Calculated properties

At the DFT-r2SCAN level, an O atom (bonded to 3 Ga; 3.80 Å from the defect) at an O vacancy (charge 0; the missing O was bonded to 4 Ga; nearest metals Ga at 1.5 Å, Ga at 2.0 Å, Ga at 2.3 Å, Ga at 2.4 Å and Ga at 3.3 Å) in non-crystalline In-Ga oxide of metal composition In:Ga = 1:5 (remark: such values missed their lab check; a learned potential made the glass) shows a quadrupole coupling C_Q of ¹⁷O of 3.02 MHz and a field-gradient asymmetry η of 0.73. According to DFT-r2SCAN, an O atom (bonded to 3 Ga at 1.82 to 1.89 Å) in non-crystalline Ga-Zn oxide of metal composition Ga:Zn = 5:1 (quenched structure 3, no defects) (remark: such values missed their lab check; a learned potential made the glass) has a quadrupole coupling C_Q of ¹⁷O of 4.01 MHz and a field-gradient asymmetry η of 0.86.